Simulation summary

Crystal  System  Functional  Remark  Result
isolated neutral C–Hf atom pair  lowest electronic state found, relative to the separated-atom limit  scalar-relativistic MP2  not checked against measurements  interatomic potential at 0.6 Å 363.5 eV; interatomic potential at 0.7 Å 207.8 eV
isolated neutral K–Nb atom pair  spin-polarized (unrestricted), lowest state found  scalar-relativistic r2SCAN  -  twice the total spin projection (2S_z) at 1.3 Å 4; twice the total spin projection (2S_z) at 1.4 Å 4; twice the total spin projection (2S_z) at 1.5 Å 4; twice the total spin projection (2S_z) at 1.6 Å 4; twice the total spin projection (2S_z) at 1.8 Å 4; twice the total spin projection (2S_z) at 2 Å 6
antipolar Pbca-ZrO2 with 9.38% of the host cations replaced by silicon  fully relaxed, single Zr29Si3O64 SQS  r2SCAN+rVV10  not checked against measurements  shortest pseudocubic lattice parameter 5.008 Å; b_pc (a_pc ≤ b_pc ≤ c_pc) 5.091 Å; longest pseudocubic lattice constant 5.201 Å
O interstitial in amorphous In-Ga-Zn-O (In:Ga:Zn = 2:1:2)  at a site where it rests at charge 0 as a peroxide ion, with O bonded to Zn at 1.99 Å, Zn at 1.99 Å, and O bonded to Zn at 1.96 Å, In at 2.24 Å, Fermi level at the conduction band minimum, against ½O2  HSE06  a learned potential made the glass; not checked against measurements, and a related check on crystals missed; a single hole may be bound too weakly; one site in one model; a lower form of another sort isn't counted  defect formation energy E^f[X^q] for q = -1 0.52 eV
a-HfO2 slab with 6.7 surface OH per nm²  reaction O-H* + Hf(NEtMe)4 → O-Hf(NEtMe)3* + HNEtMe (Hf(NEtMe)4 = tetrakis(ethylmethylamido)hafnium) at a full inhibitor layer of aniline (bound by aniline + OH* → C6H6N* + H2O; 4.2 per nm²), less one molecule per cell,, A = 1.19 nm², P = 10 Pa  transition-state theory on ωB97M-V//r2SCAN+rVV10  not checked against measurements; a surface atom is drawn up, over an unknown barrier; an unconfirmed saddle; crowded by its periodic images; one patch of a glass that a learned potential made; with estimated vibrations  log10 of the rate constant from the adsorbed state in s⁻¹ at 250 °C -1.4
WCp2H2 adsorbed on α-cristobalite SiO2(101) with 4.9 single silanols per nm²  coverage 0.61 × 10¹⁴ cm⁻², molecular state  r2SCAN+rVV10  -  shortest adsorbate-surface W(ads)···H(surf) contact (non-bonded) 2.70 Å; largest change in W-C bond length on adsorption 0.022 Å; largest change in W-H bond length on adsorption 0.014 Å
organosilicate glass (SiCOH) with CH3/Si = 1 (Si22C22O33H66 model)  reaction Si-O + HBr → Si-Br + H-O of one molecule with one Si-O bond, in the reaction product, for a 1.63 Å bond chosen as representative, where the Si under attack was bound to 3 O and 1 C and the departing O to 2 Si at 130° to the bond  r2SCAN+rVV10  the glass is a bond-switching model  Bader effective charge of the Si being attacked 3.02 e; partial charge (Bader) on the leaving O -1.44 e; AIM charge on the bromine atom from the reactant molecule -0.70 e; Bader effective charge of the H atom that undergoes transfer 0.60 e
Ir_3 cluster on a 1T-PtSe2 monolayer  most stable configuration found, no reaction with the surface  rev-vdW-DF2  the same calculation in r2SCAN+rVV10 missed its lab check; rests on an intact structure that is metastable against reacting with the surface  E_b/n relative to isolated adatoms (positive = attractive) 1.20 eV; excess energy per atom relative to the bulk metal 3.19 eV; mean adsorption energy per atom relative to free atoms (positive = exothermic) 4.52 eV
2-electron reduction of aqueous [SnF2(OH)3(H2O)]⁻ to [SnF2(OH)]⁻ with uptake of 2 H⁺ and loss of 3 H2O  -  ωB97M-V/SMD//B3LYP-D4 with 12 explicit outer waters  the method's mean absolute error on like measurements is 0.19 V  standard redox potential (vs. SHE) 0.12 V
bare (0001) face of ruthenium  reaction Hf(NMe2)4 → Hf(NMe2)3* + NMe2* (Hf(NMe2)4 = tetrakis(dimethylamido)hafnium) at a full inhibitor layer of 2,2,6,6-tetramethyl-3,5-heptanedione (enol) (bound by Hthd → C11H19O2* + ½ H2; 1.9 per nm²), A = 1.57 nm², P = 10 Pa  transition-state theory on r2SCAN+rVV10  not checked against measurements; from a constrained structure, not a true saddle; the final products' energy is unknown; with estimated vibrations  log10 of the site-normalised net rate (s⁻¹) at 150 °C, parallel reactions not considered -55.7; log10 of the site-normalised net rate (s⁻¹) at 250 °C, parallel reactions not considered -46.3; log10 of the site-normalised net rate (s⁻¹) at 350 °C, parallel reactions not considered -39.9
clean TiN(100)  surface N atom (bonded to 5 Ti, and to Si of the adsorbate; level with the adsorbate-free surface's top heavy atom) beside intact adsorbed trisilylamine, coverage = 0.86/nm2  PBEsol ΔSCF on r2SCAN+rVV10 geometries  its lab check passed, but had no case like this; at best metastable, as a reacted form is lower  N 1s BE (vs. E_F, one-point calibration to experiment) 397.65 eV; nitrogen 1s core-electron binding energy shift (ΔCEBE) from the same level in the substrate 0.21 eV
the gas-phase reaction [ZnH(SH)]2 → 2 ZnH(SH)  -  ωB97M(2)//PBE0-D3(BJ)  not checked against measurements  ΔH_diss(298 K) 86.2 kJ/mol